{"compound": "TaNbCSe2", "space_group": "P3m1", "system": "sheet, 2 layers", "method": "rev-vdW-DF2", "remark": "doubtful: the differences between the cells may be largely numerical noise or rounding", "work function [eV]": 5.20}
{"compound": "monoclinic La8PtAu2", "space_group": "C2/m, monoclinic", "system": "(110)-oriented surface, 10.0 Å thick film", "method": "DFT-PBEsol", "work function [eV]": 2.84}
{"compound": "CoPt3Ni3", "system": "(010) film, film thickness ~7 Å, plane indexed on the ordered lattice, Au replacing the outermost Pt atoms", "method": "BLYP", "work function [eV]": 4.56}
{"compound": "tetragonal Ba2Ag3Se2S2", "space_group": "I4/mmm, tetragonal", "system": "(100)-oriented surface, 9.5 Å thick film", "method": "DFT-PBEsol", "work function [eV]": 4.88}
{"compound": "cubic InNiSb", "space_group": "F-43m, cubic", "system": "(110)-oriented surface, 8.7 Å thick film", "method": "SG4", "work function [eV]": 4.27}
{"compound": "trigonal Nb2CSSe", "space_group": "P3m1, trigonal", "system": "sheet, thickness 1 layer", "method": "TM", "remark": "doubtful", "work function [eV]": 5.03}
{"compound": "Au2InSn", "system": "(100) film, about 8 Å thick ({11-20} on the underlying hexagonal axes), with Bi for the outermost In", "method": "DFT-PBEsol", "work function [eV]": 4.42}
{"compound": "tetragonal Mg4Au5Al", "space_group": "P4/mmm, tetragonal", "system": "(110)-oriented surface, 9.2 Å thick film", "method": "r2SCAN+D3(BJ)-ATM", "work function [eV]": 4.25}
{"compound": "Hf2TaMoSi2", "space_group": "Pmn21", "system": "(100) surface, 5.3 Å film", "method": "DFT-HSE06", "work function [eV]": 3.85}
{"compound": "monoclinic PdTeSe", "space_group": "P2_1/m, monoclinic", "system": "(010)-oriented surface, 11.7 Å thick film", "method": "HSE12s", "work function [eV]": 5.19}
{"compound": "Ta7Ni6", "space_group": "R-3m", "system": "(10-11) surface, 8.3 Å film", "method": "DFT-PBEsol", "work function [eV]": 4.40}
{"compound": "EuRu2As2", "system": "(101) film, with a thickness of about 8 Å", "method": "DFT-r2SCAN", "work function [eV]": 4.61}